Computed values

Compound & Symmetry & Case & Theory & Result \\
\hline
CoSn4 & Ccce & on the lattice of AuSn4 & PBEsol & softest optical mode frequency at q = 0 (negative if unstable) 26.40 cm-1 \\
Si$_{2}$CSn & Fmm2 & -3% biaxial strain in the (010) plane & r²SCAN & softest optical mode frequency at q = 0 (negative if unstable) 149.3 cm-1 \\
Mg$_{2}$SeTe & P4/mmm & - & r²SCAN & softest optical mode frequency at q = 0 (negative if unstable) 36.48 cm-1 \\
HgZn$_{5}$S$_{3}$Te$_{3}$ & P3m1 & - & r²SCAN & softest optical mode frequency at q = 0 (negative if unstable) 15.63 cm-1 \\
PdPt$_{5}$Ag$_{2}$ & Immm & - & r²SCAN & softest optical mode frequency at q = 0 (negative if unstable) 76.36 cm-1 \\
ZrTiRh & P4/nmm & - & r²SCAN & softest optical mode frequency at q = 0 (negative if unstable) 89.52 cm-1 \\
Zr3Se4Te2 & P-3m1 & - & r²SCAN+D3(BJ) & softest optical mode frequency at q = 0 (negative if unstable) 20.37 cm-1 \\
B19 WIr & Pmma & - & rVV10 & softest optical mode frequency at q = 0 (negative if unstable) 91.36 cm-1 \\
MgSeO$_{4}$ & Pmn2$_{1}$ & - & PBEsol & softest optical mode frequency at q = 0 (negative if unstable) 118.0 cm-1; mean electronic dielectric constant ε$_{∞}$ 3.122; orientation-averaged phonon thermal conductivity at 300 K 4.285 W m-1 K-1; directionally averaged lattice thermal conductivity at 300 K without isotope scattering 4.325 W m-1 K-1; n$_{avg}$ (long-wavelength limit, mean over directions) 1.767 \\
Rb$_{2}$BiSbO$_{4}$ & C2 & -3% uniaxial strain along [100] & r²SCAN & softest optical mode frequency at q = 0 (negative if unstable) 56.36 cm-1; mean electronic dielectric constant ε$_{∞}$ 3.583; n$_{avg}$ (long-wavelength limit, mean over directions) 1.893 \\
ZnCd$_{3}$Te$_{4}$ & R3m & - & Stillinger-Weber (force field) & softest optical mode frequency at q = 0 (negative if unstable) 34.43 cm-1 \\
Co2GaGe & Fm-3m & +4.5% biaxial strain in the (001) plane, other dimensions held & HSE06 & softest optical mode frequency at q = 0 (negative if unstable) 153.2 cm-1 \\
hexagonal close-packed Ru & - & +2% uniaxial strain along [1-100], other dimensions held & EAM (force field) & softest optical mode frequency at q = 0 (negative if unstable) 169.0 cm-1 \\
Ge$_{3}$Bi$_{2}$SeTe$_{5}$ & R3m & - & rVV10 & softest optical mode frequency at q = 0 (negative if unstable) 23.58 cm-1 \\
Sc$_{2}$SiGeSe$_{6}$ & R3 & -1.5% biaxial strain in the (0001) plane & rVV10 & softest optical mode frequency at q = 0 (negative if unstable) 75.26 cm-1 \\
Y$_{4}$AgAl$_{3}$ & Pmmm & - & PBEsol & softest optical mode frequency at q = 0 (negative if unstable) 15.13 cm-1; electron-phonon coupling strength λ 0.439; electron MFP at 300 K 3.879 nm \\
Ta$_{2}$Ni$_{2}$Sn & Cmmm & - & r²SCAN & softest optical mode frequency at q = 0 (negative if unstable) 76.75 cm-1 \\
Na$_{2}$AgCl$_{3}$ & Immm & - & PBE0 & softest optical mode frequency at q = 0 (negative if unstable) 58.42 cm-1 \\
CoCuPd$_{8}$ & Cmmm & - & r²SCAN & softest optical mode frequency at q = 0 (negative if unstable) 84.78 cm-1 \\
Ca$_{4}$Co & Pm$\bar{3}$m & - & r²SCAN & softest optical mode frequency at q = 0 (negative if unstable) 73.83 cm-1 \\
Ta$_{2}$Pd & P4/nmm & +2.25% shear strain between [001] and [100] & r²SCAN & softest optical mode frequency at q = 0 (negative if unstable) 80.49 cm-1 \\
Cu$_{3}$BS$_{4}$ & I$\bar{4}$2m & - & PBEsol & softest optical mode frequency at q = 0 (negative if unstable) 104.6 cm-1; ab-plane electron-phonon resistivity at 300 K 33.09 μΩ-cm; phonon-limited resistivity along the c axis at 300 K 24.18 μΩ-cm; electron-phonon coupling strength λ 0.259; electron MFP at 300 K 7.796 nm \\
Y$_{2}$PdZnO$_{6}$ & R$\bar{3}$ & - & MACE-MPA-0+D3(BJ) (machine-learned potential) & softest optical mode frequency at q = 0 (negative if unstable) 73.92 cm-1 \\
AgCd$_{2}$InS$_{4}$ & I$\bar{4}$2m & -4.5% biaxial strain in the (001) plane & PET-OMat-S (machine-learned potential) & softest optical mode frequency at q = 0 (negative if unstable) 38.87 cm-1 \\